{"compound": "YPt2GaSi", "space_group": "P4/nmm", "method": "r2SCAN", "volume [Å³ per atom]": 17.7}
{"compound": "ordered Na0.5Li0.5CdAlF6", "space_group": "P321", "method": "HSE06", "calculated band gap [eV]": 7.36}
{"compound": "thallium gallium titanium oxide (Tl9GaTi3O12)", "space_group": "P1", "method": "HSEsol", "calculated band gap with spin-orbit coupling [eV]": 2.10, "density [g/cm³]": 7.92, "energy above competing phases [meV/atom]": 18}
{"compound": "Mg-Cu compound MgCu3", "space_group": "R-3m", "method": "r2SCAN", "density [g/cm³]": 6.48, "cohesive energy [eV/atom]": 3.41, "states at Fermi level [per eV per atom]": 0.321}
{"compound": "Zr3C2Bi3", "space_group": "C2/m", "system": "(001) surface", "method": "r2SCAN", "surface energy [J/m²]": 0.08}
{"compound": "zinc aluminum arsenide (Zn3Al2As4)", "space_group": "P-42m", "method": "r2SCAN+rVV10", "shear modulus [GPa]": 37, "Young's modulus [GPa]": 95}
{"compound": "lithium yttrium sulfide (LiYS2)", "space_group": "C2/m", "method": "r2SCAN+rVV10", "shear modulus [GPa]": 37, "Young's modulus [GPa]": 91}
{"compound": "hexagonal Laves phase Mn2Co3Ge", "space_group": "P63/mmc", "system": "(0001) surface", "method": "r2SCAN", "work function [eV]": 4.30}
{"compound": "mullite-type Bi2Ga4O9 (010) surface", "method": "band alignment in G0W0 (on r2SCAN's bands)", "remark": "about 0.8 eV less on a face of like energy; the crystal distorts in a learned potential", "ionisation energy by G0W0 [eV]": 7.34, "electron affinity by G0W0 at the most stable face [eV]": 2.57}
{"compound": "thallium copper zinc sulfide (TlCuZn14S16)", "space_group": "P-4m2", "system": "(112)-oriented surface", "method": "r2SCAN", "surface energy [J/m²]": 0.57}
{"compound": "PbLaS", "space_group": "P4/nmm", "method": "r2SCAN+rVV10", "density [g/cm³]": 7.59, "energy above competing phases [meV/atom]": 89, "cohesive energy [eV/atom]": 5.04, "states at Fermi level [per eV per atom]": 0.46}
{"compound": "Sc3Zr4Ir4Cu3Sn3Sb4 (010) surface", "space_group": "C2", "method": "r2SCAN", "remark": "may be polar", "surface energy [J/m²]": 1.75}
{"compound": "LiCu6O8F", "space_group": "R3m", "method": "r2SCAN", "density [g/cm³]": 5.09, "cohesive energy [eV/atom]": 3.95, "states at Fermi level [per eV per atom]": 0.243}
{"compound": "Hf-Ni-Cu compound HfNiCu2", "space_group": "Pmmn", "system": "(100)-oriented surface, no spin", "method": "r2SCAN", "work function [eV]": 4.44}
{"compound": "Nb4O9(O2)", "space_group": "P1", "method": "r2SCAN", "formation energy [eV per atom]": -2.58}
{"compound": "Mg4Zn4P12ON24", "space_group": "Cm", "method": "HSE06", "calculated band gap [eV]": 3.70}